{"compound": "YWO4", "space_group": "Cmmm, #65", "system": "biaxially strained by -1% in the (001) plane", "method": "HSE06", "lowest q = 0 optical phonon frequency ν_opt (minus sign if imaginary) [cm^-1]": -29.03}
{"compound": "WC-type niobium nitride", "system": "under 7.5 GPa", "method": "PBEsol", "remark": "without LO-TO splitting", "highest phonon wavenumber at q = 0 (without LO–TO splitting) [cm^-1]": 574}
{"compound": "Ti6AuAs2", "space_group": "P-62m", "method": "HSE06", "enthalpy of formation [eV per atom]": -0.7}
{"compound": "NbAgNi4", "space_group": "F-43m, #216", "method": "PBEsol+DMFT", "largest local d moment surviving at long times in the paramagnet [μB]": 0.087, "maximum equal-time d-shell moment [μB]": 1.771, "quasiparticle mass enhancement factor m*/mb": 1.494}
{"compound": "Mg2CdHgS2Se2", "space_group": "Pmm2, #25", "method": "HSE06", "enthalpy of formation [eV per atom]": -1.0}
{"compound": "GaAsSe4", "space_group": "P-42c, #112", "method": "EV93", "CBM effective mass [m_0]": 1.00}
{"compound": "HfZr2Pt3Ni3Zn3", "space_group": "Imm2, #44", "method": "r2SCAN+rVV10", "average DOS within approximately ±0.4 eV of the Fermi level [states/eV per atom]": 0.595}
{"compound": "Zn6TiO8", "space_group": "Fm-3m, #225", "system": "uniaxial strain ∥ [111]: -1.5%", "method": "WC", "strain energy [meV/atom]": 1.220, "stress along the uniaxial loading direction (positive for tension) [GPa]": -2.607}